First-principles data

RPBE//PBE0-D3(BJ) predicts that the gas-phase reaction CH3CHCCCH2 → CH3CCCCH + H2 (remark: the same calculation in ωB97M-V missed its lab check on main-group barriers) has an activation enthalpy at 298 K (one step) of 316.9 kJ/mol.

ωB97M-V//PBE0-D3(BJ) predicts that the gas-phase reaction W(O)HCl3 → WOCl2 + HCl (remark: not checked against measurements; the products need a change of spin) has an activation enthalpy at 298 K (one step) of 163.6 kJ/mol, a Gibbs energy of activation at 298 K and 1 bar (one step) of 156 kJ/mol, a Gibbs energy of activation at 500 K and 1 bar (one step) of 152 kJ/mol and a Gibbs energy of activation at 700 K and 1 bar (one step) of 148 kJ/mol.

r²SCAN-D4//PBE0-D3(BJ) gives the gas-phase reaction In(OMe)3 + H2S → In(OMe)2(SH) + MeOH (remark: not checked against measurements; the reactants first form a complex; the barrier from the reactants' complex may be much higher) an activation enthalpy at 298 K (one step, from separated reactants) of -57.4 kJ/mol.

PBE0-D3(BJ) predicts that the gas-phase reaction Sn(OMe)4 + H2O → Sn(OH)(OMe)3 + MeOH (remark: not checked against measurements; the saddle lies below the separated products; the reactants first form a complex; the barrier from the reactants' complex may be much higher) has an activation enthalpy at 298 K (one step, from separated reactants) of -19.9 kJ/mol and an activation entropy at 298 K and 1 bar (one step, from separated reactants) of -162 J/(mol K).

ωB97M-V//ωB97X-D3(BJ) gives the gas-phase reaction MoCl5 + HOSiH2OSiH2OH → Mo(OSiH2OSiH2OH)Cl4 + HCl (path: proton relay through the neighboring OH; second reactant: a molecular model of a pair of neighbouring silanols; surface modeled: silica) (remark: not checked against measurements; the direct proton transfer may be lower) an activation enthalpy at 298 K (from separated reactants, doublet path) of -21.3 kJ/mol.

ωB97M-V//PBE0-D3(BJ) gives the gas-phase reaction B(OMe)3 + NH3 → B(NH2)(OMe)2 + MeOH (remark: not checked against measurements; the barrier from the reactants' complex may be much higher) an activation enthalpy at 298 K (one step, from separated reactants) of 102.8 kJ/mol, a Gibbs energy of activation at 298 K and 1 bar (one step, from separated reactants) of 148 kJ/mol, a Gibbs energy of activation at 500 K and 1 bar (one step, from separated reactants) of 179 kJ/mol and a Gibbs energy of activation at 700 K and 1 bar (one step, from separated reactants) of 208 kJ/mol.

PW6B95-D3(BJ)//ωB97X-D3(BJ) predicts that the gas-phase reaction WCl5 + C6H5OH → W(OC6H5)Cl4 + HCl (second reactant: a molecular model of a phenolic hydroxyl; surface modeled: an oxidised carbon mask, or a resist) (remark: not checked against measurements; strong spin-orbit coupling is left out) has an activation enthalpy at 298 K (from separated reactants, doublet path) of 6.4 kJ/mol.

ωB97M-V//PBE0-D3(BJ) gives the gas-phase reaction TeH(iBu) → TeH2 + Me2C=CH2 (remark: not checked against measurements; spin-contaminated) an activation enthalpy at 298 K (one step) of 209.2 kJ/mol, a Gibbs energy of activation at 298 K and 1 bar (one step) of 198 kJ/mol, a Gibbs energy of activation at 500 K and 1 bar (one step) of 191 kJ/mol and a Gibbs energy of activation at 700 K and 1 bar (one step) of 185 kJ/mol.

ωB97M(2)//PBE0-D3(BJ) predicts that the gas-phase reaction Hf(NMe2)3(O2CH) → HfH(NMe2)3 + CO2 (remark: not checked against measurements) has an activation enthalpy at 298 K (one step) of 180.9 kJ/mol.

ωB97M-V//PBE0-D3(BJ) predicts that the gas-phase reaction BeEt2 → BeHEt + C2H4 (remark: not checked against measurements) has an activation enthalpy at 298 K (one step) of 134.0 kJ/mol, a Gibbs energy of activation at 298 K and 1 bar (one step) of 139 kJ/mol, a Gibbs energy of activation at 500 K and 1 bar (one step) of 142 kJ/mol and a Gibbs energy of activation at 700 K and 1 bar (one step) of 145 kJ/mol.

PBE0-D3(BJ)//ωB97X-D3(BJ) gives the gas-phase reaction TiCl4 + Si(CH3)(OSiH3)3 → Ti(CH3)Cl3 + SiCl(OSiH3)3 (second reactant: a molecular model of a methyl; surface modeled: a low-k organosilicate) (remark: not checked against measurements; another of the model's groups binds in the highest saddle, which may lie too low) an activation enthalpy at 298 K (from separated reactants, singlet path) of 151.7 kJ/mol.

ωB97M-V//ωB97X-D3(BJ) gives the gas-phase silylation Sc(MeCp)3 + SiH4 → Sc(MeCp)2(SiH3) + MeCpH (MeCpH: 1-methylcyclopentadiene) (remark: not checked against measurements) an activation enthalpy at 298 K (from separated reactants, singlet path) of 105.9 kJ/mol.